Relaxed structures from a DFT study of an O vacancy near the interface of SiO2 on relaxed Si0.75Ge0.25(001)

They can include metastable forms and reference structures, such as a clean host or a free molecule. Learned potentials proposed many of the starting structures, and made any amorphous part.

A periodic cell (Ge48H8O143Si224, charge +1, net moment 1 μB), relaxed in HSE06:
423
Lattice="10.9898 10.9898 0 -10.9898 10.9898 0 0.0872 0.6446 30.3031" pbc="T T T"
H -8.267 8.349 0.076
H 2.713 8.338 0.054
O -0.423 5.304 0.177
O -0.373 16.27 0.175
O -0.071 0.362 0.349
O -0.081 11.335 0.321
O -5.691 9.107 0.446
O 5.299 9.111 0.436
O -7.478 10.917 0.435
O 3.52 10.929 0.415
Ge -4.401 12.194 0.547
Ge 1.707 7.312 0.562
Ge 6.601 12.193 0.558
Ge 1.713 18.315 0.578
Si 4.682 4.714 0.745
Si 4.674 15.694 0.732
Si -4.43 6.252 0.763
Si -1.143 10.17 0.757
Si 9.86 10.195 0.819
Si 0.949 12.5 0.825
Si -4.423 17.251 0.771
Si 0.97 1.515 0.865
Si -1.507 4.371 0.935
Si -1.487 15.361 0.922
Si -5.227 8.222 1.748
Si 5.763 8.234 1.746
Si -8.253 11.37 1.839
Si 2.728 11.379 1.809
Si 2.859 5.7 1.911
Si 0.083 8.489 1.929
Si 2.858 16.684 1.909
Si -2.795 11.184 2.036
Si -5.409 13.891 1.954
Si 5.579 13.89 1.953
Si 0.095 19.485 1.957
Si 8.197 11.206 2.073
Si -0.158 2.973 2.194
Si -0.16 13.947 2.185
Si -2.801 5.657 2.303
Si -2.784 16.646 2.294
Si -6.798 7.106 3.242
Si 4.19 7.116 3.24
Si 1.52 9.819 3.234
Si 1.439 4.333 3.284
Si -1.32 7.152 3.337
Si -4.046 9.662 3.278
Si 6.941 9.668 3.286
Si -9.459 9.818 3.259
Si -6.853 12.602 3.285
Si 4.127 12.6 3.275
Si 1.435 15.313 3.278
Si -1.316 18.141 3.346
Si -1.468 1.568 3.488
Si -1.476 12.537 3.467
Si -4.073 15.139 3.478
Si 6.908 15.137 3.486
Si 2.839 8.461 4.649
Ge -5.486 11.105 4.606
Ge 5.495 11.109 4.606
Ge 0.061 0.15 4.67
Si 2.792 2.971 4.676
Ge -5.5 5.654 4.685
Ge 0.042 5.698 4.676
Ge 5.492 5.656 4.676
Si -8.139 8.455 4.657
Si -2.662 8.454 4.74
Si 8.325 8.454 4.743
Ge 0.056 11.132 4.661
Si 2.79 13.958 4.674
Ge 0.045 16.681 4.679
Si -2.723 2.91 4.895
Si -2.722 13.886 4.882
Ge 1.43 1.584 6.079
Si -1.317 4.321 6.128
Si 4.123 4.305 6.098
Ge -4.055 7.042 6.085
Ge 1.449 7.097 6.071
Si -6.833 9.788 6.076
Si -1.312 9.793 6.114
Si 4.148 9.789 6.074
Si 9.679 9.797 6.112
Ge -4.126 12.472 6.138
Ge 6.862 12.476 6.137
Ge 1.424 12.568 6.072
Si -1.32 15.299 6.12
Si 4.121 15.293 6.101
Ge -4.058 18.03 6.083
Ge 1.455 18.085 6.069
Si -5.46 8.442 7.442
Si 5.525 8.441 7.437
Si 0.044 2.95 7.471
Si -2.686 5.667 7.485
Si 2.789 5.679 7.463
Si 0.042 8.439 7.48
Si -2.678 11.139 7.487
Si 8.314 11.143 7.483
Si -8.181 11.16 7.45
Si 2.804 11.161 7.45
Si -5.498 13.919 7.463
Si 0.042 13.934 7.467
Si 5.494 13.923 7.465
Si -2.69 16.649 7.476
Si 2.793 16.672 7.464
Si 0.047 19.431 7.472
Si -1.332 1.575 8.81
Si 1.432 4.294 8.81
Si -6.832 7.077 8.796
Si -1.349 7.071 8.822
Si 4.151 7.073 8.791
Si -9.544 9.791 8.816
Si -4.066 9.774 8.804
Si 1.442 9.789 8.818
Si 6.928 9.773 8.792
Si -6.855 12.558 8.815
Si -1.336 12.56 8.811
Si 4.133 12.563 8.811
Si -4.068 15.255 8.802
Si 1.427 15.292 8.796
Si 6.928 15.26 8.806
Si -1.344 18.057 8.8
Si -2.676 2.934 10.182
Ge 0.016 5.647 10.178
Si -8.178 8.43 10.186
Si -2.718 8.437 10.175
Si 2.813 8.43 10.185
Ge -5.45 11.171 10.178
Ge 0.048 11.168 10.197
Ge 5.547 11.173 10.163
Si -8.191 13.936 10.177
Si -2.681 13.923 10.179
Si 2.799 13.957 10.158
Ge -5.478 16.649 10.159
Ge 0.013 16.642 10.166
Ge 5.525 16.654 10.166
Si -2.706 19.422 10.153
Ge 0.049 22.163 10.195
Si -1.373 9.78 11.546
Si 4.18 9.792 11.548
Si -1.358 20.758 11.531
Si -1.341 4.271 11.594
Ge 1.431 7.027 11.578
Ge -4.077 7.068 11.594
Si -6.824 9.79 11.562
Ge -9.536 12.593 11.619
Ge -4.046 12.577 11.606
Ge 1.446 12.621 11.586
Ge 6.949 12.572 11.601
Si -6.849 15.274 11.566
Si -1.349 15.271 11.576
Si 4.138 15.291 11.558
Ge -4.066 18.047 11.556
Ge 1.427 18.019 11.571
Si -2.695 5.645 12.944
Si -0.018 8.403 12.883
Si 5.524 8.428 12.928
Si 8.331 11.132 12.939
Si -8.13 11.173 12.945
Si 2.88 11.22 12.887
Si 5.541 14.002 12.931
Si -2.706 16.642 12.925
Si -0.021 19.388 12.884
Si 0.04 2.973 13.011
Si 2.773 5.596 12.974
Si -5.506 8.428 12.964
Si -2.663 11.153 12.96
Si -5.445 14 12.952
Si 0.041 13.982 12.984
Si 2.773 16.597 12.968
Si 1.381 9.854 14.049
Si 1.379 20.769 14.134
Si 4.126 7.027 14.231
Si -1.352 7.01 14.304
Si -4.041 9.745 14.264
Si 6.979 9.723 14.264
Si 9.668 12.544 14.291
Si -6.737 12.584 14.286
Si -1.345 12.615 14.289
Si 4.258 12.595 14.28
Si -4.111 15.396 14.338
Si 6.853 15.399 14.33
Si -1.335 17.969 14.271
Si 4.046 18.054 14.281
Si 1.436 15.265 14.42
Si 1.457 4.248 14.453
Si 2.716 8.486 15.37
Si 8.228 13.927 15.54
Si -2.693 8.378 15.641
Ge -5.322 11.169 15.649
Ge 0.105 11.206 15.57
Ge 5.677 11.152 15.624
Si -2.71 14.01 15.619
Si -2.649 19.357 15.636
Si 2.624 19.411 15.573
Ge 0.091 22.124 15.63
Si 2.84 13.828 15.727
Ge 5.429 16.813 15.749
Ge 5.477 5.824 15.769
Si -8.141 13.809 15.756
Ge 0.046 16.707 15.807
Ge 0.013 5.68 15.853
Si 0.927 7.915 16.72
Si -0.909 9.428 16.738
Ge -7.242 10.141 16.71
Ge 3.736 10.152 16.682
Si -8.967 11.815 16.847
Si 2.029 11.838 16.828
Si -0.876 20.329 16.836
Si 7.097 12.536 16.997
Si -3.876 12.559 16.986
Si 0.855 18.679 16.975
Si -4.144 7.228 17.119
Si 6.891 7.253 17.128
Si -6.754 15.226 17.062
Si 4.199 15.237 17.069
Ge -1.354 3.974 17.152
Ge -1.248 15.112 17.173
H -0.271 2.994 17.613
H -0.245 14.042 17.619
O -2.642 11.926 17.887
O 8.337 11.97 17.941
O -3.572 6.003 18.029
H 3.909 9.666 18.111
O -3.468 17.088 18.073
O 3.342 5.076 18.203
O -4.641 8.356 18.204
O 6.322 8.384 18.181
H -7.038 9.738 18.163
Si -5.512 13.605 18.25
Si 5.478 13.631 18.243
O 3.271 16.064 18.18
O -1.216 9.776 18.317
O 1.169 7.612 18.37
O -1.276 20.765 18.378
Si 0.231 6.312 18.463
O -9.148 11.708 18.509
O 1.864 11.693 18.488
O -6.644 12.476 18.629
O 1.07 18.571 18.627
O 4.355 12.505 18.655
Si -2.366 5.332 18.846
Si -2.289 16.383 18.918
Si -2.11 10.922 19.033
O -1.238 6.514 19.077
Si 8.83 10.929 19.081
O 0.902 5.071 19.177
O 0.851 16.082 19.279
O 2.312 2.976 19.435
Si 2.413 4.549 19.415
Si -8.057 12.496 19.416
Si 2.923 12.511 19.407
O 2.266 13.962 19.4
Si 2.354 15.539 19.411
O -1.265 17.54 19.43
O 6.15 14.139 19.627
Si -4.47 9.025 19.672
Si 6.457 9.043 19.657
O -3.43 10.251 19.677
O 7.477 10.287 19.684
O -4.957 14.134 19.671
Si 0.332 17.567 19.662
O -1.201 11.697 20.128
O -5.91 9.569 20.195
O 5.002 9.573 20.162
O 9.718 11.668 20.227
O -2.974 15.719 20.232
O -2.929 4.785 20.257
Si -4.418 15.196 20.743
Si 6.615 15.191 20.742
O -3.94 7.941 20.766
O 6.976 7.97 20.765
O 2.932 15.962 20.845
O 5.503 16.348 20.834
O 2.889 4.997 20.869
O 3.768 7.404 20.921
O -7.78 12.034 20.922
O 3.195 12.06 20.918
O -5.514 16.377 20.859
O 3.849 18.383 20.939
O 0.695 17.844 21.202
Si 4.074 5.912 21.446
Si -6.707 8.866 21.428
Si 4.2 8.882 21.398
Si 4.106 16.873 21.435
Si -0.686 11.444 21.648
Si 10.319 11.3 21.694
O 2.886 9.686 21.846
O -8.019 9.665 21.888
O -10.065 11.447 21.877
O 0.905 11.54 21.91
O -0.996 20.73 21.916
O -1.088 9.94 21.991
Si -8.489 11.202 22.107
Si 2.475 11.237 22.103
O -4.258 14.431 22.138
O 6.765 14.413 22.129
Si -4.179 7.963 22.377
Si 6.739 8.026 22.374
O -0.678 7.498 22.584
O -5.613 8.695 22.63
O 5.279 8.706 22.612
O -1.444 12.482 22.614
Si 0.575 6.484 22.684
O 9.602 12.191 22.823
Si 0.397 17.575 22.764
O -4.17 6.457 22.939
O 4.012 5.848 23.048
O 4.041 16.794 23.04
O -4.143 17.528 22.966
Si -1.412 8.826 23.086
O 7.844 8.918 23.113
O -3.019 8.743 23.154
O -0.114 16.089 23.166
O -0.874 18.468 23.155
Si -1.541 19.912 23.184
O -0.066 5.112 23.262
O -8.001 11.628 23.58
O 3.017 11.621 23.569
Si 6.388 14.022 23.649
O 1.731 17.91 23.62
O 1.74 6.99 23.723
Si -4.621 14.069 23.665
O -5.943 13.173 23.773
O 4.957 13.312 23.772
Si -1.867 12.838 24.131
O 7.427 12.901 24.135
Si 9.026 12.802 24.2
O -3.428 13.173 24.242
Si 3.104 6.332 24.303
Si 3.077 17.272 24.255
O -1.394 3.278 24.416
Si -3.908 5.878 24.43
Si -3.957 16.845 24.423
Si -1.008 4.813 24.534
O 6.44 15.384 24.527
O -4.8 15.461 24.479
Si -0.961 15.726 24.507
O -2.313 5.763 24.614
O -0.891 9.148 24.563
Si -7.04 12.379 24.645
Si 3.949 12.398 24.64
O -1.035 14.126 24.596
O -2.413 16.427 24.561
O -1.138 20.537 24.579
O -1.608 11.608 25.121
O 2.767 15.976 25.145
O 2.793 5.047 25.204
O 3.917 7.411 25.18
O 3.841 18.362 25.168
O -7.934 13.454 25.436
O -4.562 6.913 25.491
O 9.398 11.926 25.492
O 3.015 13.4 25.483
O -4.49 17.918 25.522
Si -0.859 10.305 25.668
O 4.699 11.436 25.719
O -6.36 11.407 25.756
O -0.174 16.236 25.813
Si -0.937 21.491 25.824
O -0.17 5.059 25.876
O 0.696 10.635 25.939
O 0.655 21.639 26.033
Si 3.161 3.862 26.217
Si -5.906 7.498 26.207
Si 5.148 7.527 26.229
Si 3.143 14.831 26.202
O -5.79 9.037 26.687
O 5.238 9.071 26.702
O 4.593 15.048 26.878
O -6.389 15.055 26.913
O -1.559 9.799 27.04
Si 4.512 10.486 27.037
Si -6.518 10.439 27.058
O -1.608 20.843 27.146
O -8.096 10.209 27.311
O 2.922 10.31 27.265
O 2.146 3.853 27.443
Si -9.563 10.828 27.439
Si 1.426 10.865 27.36
O 2.142 14.871 27.438
Si -0.428 16.143 27.396
Si -0.422 5.054 27.456
O 4.885 6.611 27.534
O 4.843 17.579 27.522
O 1.282 12.416 27.726
O -1.915 5.59 27.78
O -9.605 12.381 27.809
O -1.922 16.658 27.753
O -0.298 14.615 27.96
Si -5.848 16.079 28.034
Si 5.12 16.061 28.021
O -0.271 3.548 28.067
O 0.663 6.082 28.095
O 0.66 17.142 28.073
Si 1.144 13.921 28.247
O -4.285 15.701 28.164
O 6.684 15.693 28.164
Si 1.2 2.898 28.307
Si -0.924 9.525 28.5
O 0.633 9.999 28.471
O -5.951 11.061 28.461
O 5.067 11.093 28.452
Si -0.953 20.525 28.587
O 0.608 20.985 28.555
Si -3.061 5.409 28.895
O -0.893 7.981 28.92
Si -3.046 16.429 28.882
O -0.922 18.978 28.991
Si 0.288 6.97 29.398
Si 0.294 17.978 29.413
O -6.558 15.935 29.48
O 4.416 15.911 29.47
O -3.618 6.798 29.558
O -1.734 10.322 29.646
H -3.604 13.386 29.621
H 7.403 13.373 29.63
O -3.623 17.801 29.562
O 9.233 10.33 29.734
O 1.532 13.96 29.805
O 1.609 2.967 29.859
O -2.459 4.465 30.083
Si -5.931 11.201 30.1
Si 5.072 11.21 30.093
O -2.427 15.475 30.052

A periodic cell (Ge48H8O143Si224), relaxed in HSE06:
423
Lattice="10.9898 10.9898 0 -10.9898 10.9898 0 0.0872 0.6446 30.3031" pbc="T T T"
H 2.694 8.354 0.035
O -0.422 5.319 0.099
H -8.289 8.383 0.084
O -0.509 16.43 0.193
O -0.104 0.374 0.331
O -0.107 11.343 0.335
O -5.701 9.123 0.445
O -7.474 10.947 0.397
O 3.51 10.956 0.391
Ge 1.682 7.322 0.522
O 5.276 9.129 0.459
Ge -4.393 12.207 0.553
Ge 6.595 12.204 0.555
Ge 1.691 18.346 0.583
Si 4.67 4.726 0.705
Si -4.428 6.263 0.73
Si 4.671 15.708 0.712
Si 0.945 1.543 0.78
Si -1.159 10.18 0.801
Si 9.844 10.201 0.823
Si 0.933 12.51 0.813
Si -4.44 17.271 0.765
Si -1.502 4.387 0.87
Si -1.539 15.408 0.915
Si -5.225 8.229 1.739
Si 5.752 8.243 1.758
Si -8.273 11.406 1.786
Si 2.72 11.392 1.795
Si 2.846 5.713 1.88
Si 0.081 8.489 1.93
Si -5.424 13.908 1.939
Si 5.57 13.904 1.945
Si 2.852 16.702 1.894
Si 0.08 19.503 1.97
Si -0.16 2.989 2.147
Si -2.804 11.207 2.065
Si 8.184 11.214 2.075
Si -0.171 13.987 2.148
Si -2.797 5.655 2.262
Si -2.827 16.657 2.315
Si -6.8 7.115 3.235
Si 4.176 7.116 3.236
Si -9.464 9.848 3.246
Si 1.521 9.825 3.227
Si 1.433 4.34 3.261
Si -1.327 7.147 3.326
Si -4.055 9.668 3.283
Si 6.935 9.674 3.294
Si -6.871 12.612 3.263
Si 4.12 12.608 3.267
Si 1.429 15.329 3.266
Si -1.332 18.146 3.35
Si -1.464 1.585 3.466
Si -1.471 12.574 3.462
Si -4.103 15.144 3.49
Si 6.912 15.148 3.468
Si -8.146 8.47 4.649
Si 2.835 8.467 4.649
Ge -5.503 11.114 4.599
Ge 5.487 11.117 4.606
Ge 0.054 0.165 4.668
Si 2.782 2.977 4.665
Ge -5.499 5.66 4.678
Ge 0.038 5.698 4.668
Ge 5.471 5.662 4.69
Si -2.666 8.453 4.735
Ge 0.055 11.148 4.651
Si 2.782 13.965 4.665
Ge 0.039 16.688 4.677
Si 8.319 8.46 4.753
Si -2.722 2.918 4.883
Si -2.729 13.902 4.887
Ge 1.427 1.59 6.08
Si -1.317 4.322 6.125
Si 4.11 4.302 6.106
Ge -4.056 7.043 6.086
Ge 6.926 7.043 6.093
Ge 1.445 7.097 6.068
Si -6.838 9.793 6.079
Si -1.312 9.797 6.104
Si 4.148 9.792 6.077
Si 9.677 9.802 6.119
Ge -4.13 12.474 6.136
Ge 6.864 12.48 6.134
Ge 1.427 12.572 6.073
Si -1.32 15.308 6.129
Si 4.121 15.293 6.096
Ge 1.451 18.089 6.071
Si -5.46 8.442 7.444
Si 5.522 8.444 7.448
Si 0.041 2.951 7.475
Si -2.686 5.666 7.486
Si 2.779 5.678 7.472
Si 0.04 8.44 7.478
Si -2.68 11.136 7.485
Si 8.307 11.144 7.492
Si -8.184 11.163 7.457
Si 2.805 11.162 7.455
Si -5.501 13.918 7.47
Si 0.043 13.935 7.472
Si 5.492 13.921 7.468
Si -2.689 16.655 7.49
Si 2.791 16.666 7.468
Si 0.043 19.431 7.485
Si -1.334 1.573 8.817
Si 1.426 4.292 8.821
Si -6.831 7.07 8.797
Si -1.346 7.067 8.825
Si 4.149 7.072 8.798
Si -9.542 9.788 8.826
Si -4.06 9.768 8.81
Si 1.446 9.784 8.821
Si 6.923 9.773 8.812
Si -6.855 12.557 8.83
Si -1.332 12.555 8.813
Si 4.137 12.556 8.825
Si -4.064 15.254 8.81
Si 1.434 15.276 8.817
Si 6.929 15.256 8.808
Si -1.346 18.057 8.83
Si -2.678 2.931 10.191
Ge 0.012 5.643 10.192
Si -8.168 8.424 10.194
Si -2.711 8.429 10.186
Si 2.813 8.424 10.197
Ge -5.445 11.162 10.188
Ge 0.052 11.162 10.201
Ge 5.541 11.166 10.194
Si -8.192 13.939 10.193
Si -2.676 13.914 10.184
Si 2.805 13.931 10.194
Ge -5.475 16.648 10.166
Ge 0.022 16.629 10.19
Ge 5.526 16.649 10.169
Si -2.718 19.424 10.186
Ge 0.05 22.16 10.202
Si -1.348 4.266 11.608
Ge 1.437 7.018 11.589
Ge -4.071 7.051 11.6
Si -6.808 9.774 11.581
Si -1.35 9.767 11.555
Si 4.171 9.777 11.581
Ge -9.54 12.588 11.63
Ge -4.036 12.566 11.614
Ge 1.458 12.572 11.629
Ge 6.953 12.57 11.621
Si -1.341 15.246 11.6
Si -6.845 15.283 11.579
Si 4.158 15.278 11.575
Ge -4.086 18.043 11.593
Ge 1.448 18.009 11.587
Si -1.358 20.768 11.551
Si -0.011 8.384 12.901
Si -8.123 11.164 12.946
Si -2.707 16.625 12.936
Si -0.012 19.381 12.882
Si 0.04 2.968 13.023
Si -2.698 5.642 12.964
Si 2.783 5.601 12.996
Si -5.48 8.411 12.987
Si 5.491 8.412 12.985
Si -2.648 11.137 12.962
Si 8.338 11.143 12.974
Si 2.863 11.152 12.968
Si 0.052 13.946 13.013
Si -5.441 13.991 12.952
Si 5.556 13.996 12.966
Si 2.806 16.59 12.989
Si 1.39 20.756 14.133
Si 1.389 9.744 14.169
Si -1.312 6.969 14.304
Si 4.059 7.05 14.326
Si -3.994 9.72 14.282
Si 6.978 9.719 14.277
Si -6.729 12.575 14.289
Si -1.32 12.555 14.322
Si 4.263 12.576 14.295
Si 9.66 12.574 14.34
Si -1.326 17.959 14.264
Si 4.094 18.027 14.327
Si 1.441 4.266 14.446
Si 1.461 15.25 14.423
Si -4.112 15.376 14.352
Si 6.885 15.382 14.378
Si 2.624 8.391 15.636
Ge 0.089 11.112 15.638
Ge -5.298 11.153 15.634
Ge 5.687 11.152 15.642
Si -2.694 13.981 15.611
Si -2.643 19.338 15.632
Si 2.644 19.398 15.568
Ge 0.095 22.113 15.622
Si -2.62 8.368 15.658
Si -8.153 13.803 15.737
Si 2.852 13.817 15.745
Si 8.294 13.996 15.657
Ge 5.457 5.799 15.779
Ge 0.069 16.702 15.79
Ge 5.487 16.798 15.825
Ge 0.069 5.714 15.859
Ge -7.224 10.134 16.692
Ge 3.757 10.148 16.706
Si -8.958 11.797 16.828
Si 2.024 11.816 16.821
Si -0.864 20.311 16.824
Si -0.84 9.314 16.886
Si -3.87 12.547 16.983
Si 7.103 12.546 17.003
Si 0.874 18.671 16.969
Si 6.894 7.221 17.116
Si 0.882 7.652 17.108
Ge -1.221 15.1 17.14
Si -6.793 15.21 17.076
Si 4.209 15.218 17.109
Ge -1.23 4.119 17.218
Si -4.053 7.248 17.158
H -0.215 14.04 17.601
H -0.22 3.05 17.657
O -2.654 11.934 17.925
O 8.339 11.938 17.925
O -3.364 6.156 18.134
H -7.026 9.732 18.145
O -3.475 17.05 18.064
O 3.264 5.024 18.209
O -4.628 8.399 18.191
O 6.35 8.37 18.168
H 3.959 9.776 18.166
Si -5.518 13.593 18.229
O 3.253 16.032 18.211
Si 5.46 13.581 18.278
O -1.256 9.762 18.42
O -1.257 20.742 18.37
O -9.13 11.651 18.491
O 1.815 11.684 18.48
O -6.634 12.456 18.627
O 1.088 18.566 18.624
O 4.303 12.484 18.673
O 1.095 7.524 18.77
Si -2.259 16.368 18.873
Si -2.229 5.394 18.99
Si -2.142 10.937 19.084
Si 8.851 10.915 19.061
O 0.827 16.087 19.306
O 2.284 2.911 19.441
O 0.89 5.045 19.431
Si -8.051 12.448 19.401
Si 2.866 12.491 19.41
O 2.213 13.945 19.438
Si 2.323 15.521 19.435
O -1.271 17.561 19.378
Si 2.389 4.483 19.459
O -1.201 6.494 19.613
Si 6.495 9.023 19.641
O -4.906 14.093 19.64
Si -4.491 9.039 19.672
O -3.474 10.286 19.73
O 7.51 10.268 19.691
O 6.116 14.015 19.694
Si 0.318 17.582 19.655
Si 0.405 6.531 19.884
O -5.948 9.548 20.186
O 5.041 9.542 20.164
O -1.23 11.717 20.184
O 9.755 11.67 20.185
O -2.892 15.661 20.192
O -2.959 4.689 20.257
O 7.018 7.936 20.735
Si 6.6 15.116 20.75
Si -4.347 15.162 20.688
O -3.965 7.94 20.758
O 5.463 16.258 20.811
O -5.41 16.376 20.771
O 3.011 4.891 20.886
O 3.808 7.342 20.866
O -7.763 11.978 20.905
O 3.097 12.016 20.922
O 2.884 15.952 20.874
O 3.865 18.343 20.954
O 0.625 17.89 21.204
Si 4.179 5.859 21.392
Si -6.726 8.841 21.425
Si 4.235 8.816 21.371
Si 4.098 16.825 21.441
Si 10.331 11.32 21.662
Si -0.727 11.557 21.716
O 2.929 9.615 21.846
O -8.047 9.624 21.892
O 0.851 11.275 21.935
O -10.055 11.443 21.89
O -1.02 20.76 21.903
Si 2.449 11.142 22.104
Si -8.48 11.174 22.099
O -4.22 14.415 22.095
O 6.776 14.388 22.166
Si 0.539 6.737 22.321
Si 6.772 7.971 22.339
O -1.536 10.317 22.312
Si -4.227 7.91 22.358
O -0.464 7.992 22.451
O 5.298 8.614 22.591
O -5.624 8.705 22.626
O -1.161 12.824 22.615
O 9.601 12.236 22.76
Si 0.391 17.642 22.778
O -4.314 6.396 22.891
O -4.076 17.471 22.918
O -0.209 5.466 23.009
O 4.179 5.811 23.003
O 4.031 16.747 23.049
O 7.836 8.889 23.095
O -3.038 8.54 23.21
Si -1.502 8.973 23.166
O -0.157 16.172 23.201
Si -1.559 19.985 23.198
O 1.871 6.942 23.259
O -0.798 18.592 23.275
O -7.96 11.611 23.561
O 2.998 11.589 23.556
Si -4.549 14.028 23.617
O 1.759 17.939 23.583
O -5.872 13.135 23.745
Si 6.42 14.006 23.687
O 5.036 13.203 23.778
O -1.234 3.428 24.143
Si 3.109 6.321 24.113
Si 9.158 12.943 24.138
Si -1.749 12.957 24.121
O -3.343 13.114 24.142
O 7.555 13.008 24.232
Si 3.077 17.284 24.243
Si -1.003 4.994 24.333
Si -3.983 5.875 24.39
Si -3.962 16.844 24.406
O -2.384 5.802 24.509
O -4.7 15.404 24.46
O 6.381 15.381 24.55
Si -7.001 12.383 24.611
Si 3.935 12.379 24.617
Si -0.965 15.856 24.575
O -1.288 20.74 24.56
O -1.032 9.137 24.686
O -1.083 14.268 24.747
O -2.402 16.576 24.662
O 2.731 5.061 25.04
O 3.8 7.419 25.086
O -1.433 11.699 25.06
O 3.835 18.391 25.142
O 2.74 16.021 25.166
O 6.376 6.919 25.443
O 3.013 13.443 25.395
O -7.896 13.494 25.352
O -4.587 6.923 25.466
O 9.671 12.165 25.453
O -0.192 5.235 25.704
Si -0.857 10.355 25.704
O 4.63 11.443 25.748
Si 10.099 10.653 25.791
O -6.345 11.434 25.756
O -0.133 16.364 25.853
O 0.724 10.53 25.97
O 0.712 21.562 25.982
Si 3.151 3.921 26.101
Si 5.034 7.534 26.143
Si -5.92 7.515 26.19
Si 3.131 14.842 26.174
O 5.165 9.07 26.631
O -5.791 9.052 26.678
O -6.407 15.144 26.812
O 4.575 15.049 26.865
O -1.597 9.977 27.097
O 9.391 10.084 27.134
Si -6.494 10.464 27.056
Si 4.481 10.479 27.051
O 2.145 3.912 27.339
Si -0.449 5.147 27.292
O -8.071 10.254 27.333
O 2.907 10.304 27.359
Si 1.409 10.848 27.396
Si -9.542 10.866 27.391
O 2.129 14.845 27.409
Si -0.417 16.177 27.422
O 4.786 6.657 27.48
O 4.821 17.589 27.498
O -9.627 12.445 27.642
O -1.944 5.643 27.677
O 1.229 12.415 27.67
O -1.913 16.694 27.765
O -0.289 3.619 27.852
O -0.315 14.63 27.937
O 0.628 6.148 27.991
Si -5.886 16.135 27.975
Si 5.108 16.071 27.995
O 6.677 15.714 28.12
O -4.312 15.794 28.108
Si 1.163 2.955 28.162
Si 1.117 13.914 28.216
O 0.687 17.111 28.157
Si -0.965 9.582 28.532
O 0.599 10.038 28.534
O -5.907 11.078 28.453
O 5.091 11.068 28.451
Si -0.94 20.629 28.541
O 0.616 21.106 28.552
Si -3.058 5.438 28.827
O -0.879 19.054 28.82
O -0.929 8.015 28.863
Si -3.066 16.475 28.865
Si 0.264 7.002 29.323
O 4.42 4.964 29.433
Si 0.262 18.047 29.406
O -3.62 6.812 29.52
O 4.418 15.917 29.451
H -3.589 13.394 29.628
H 7.404 13.387 29.633
O -3.624 17.848 29.561
O 1.508 2.984 29.734
O -1.779 10.321 29.708
O 9.223 10.322 29.742
O 1.513 13.938 29.772
O -2.436 4.486 29.999
O -2.468 15.506 30.037
Si -5.917 11.218 30.092
Si 5.068 11.218 30.091
